Computed values

CdI2-type SiS$_2$ (-1.5% biaxial strain in the (0001) plane) was studied in HSE06+D3, where its computed E$_g$ (direct) equals 2.973 eV, its total energy per atom referenced to zero strain equals 6.938 meV per atom and its ⟨σ$_∥$⟩ (tension positive) equals -4.131 GPa.
tetragonal ZnGa$_2$SnAs$_4$ (space group I-42m) was studied in AM05+U, where its computed E$_g$ (direct) equals 0.231 eV.
MgZrF6 (space group Fm-3m) was studied in hybrid DFT (HSE06), where its computed E$_g$ (direct) equals 9.192 eV.
rhombohedral Mg$_2$Cd$_3$SSe$_4$ (space group R3m) (+1.5% biaxial strain in the (0001) plane, other dimensions held) was studied in hybrid DFT (HSE06), where its computed E$_g$ (direct) equals 1.988 eV.